When interstitial C at the Σ3 (112)[1-10] symmetric tilt grain boundary in CsCl-type RuAl (one solute atom per 0.87 nm²) is calculated with RPBE (remark: not checked against measurements), the segregation energy from an interstitial site in bulk RuAl (negative if bound) (most stable site) is -1.31 eV.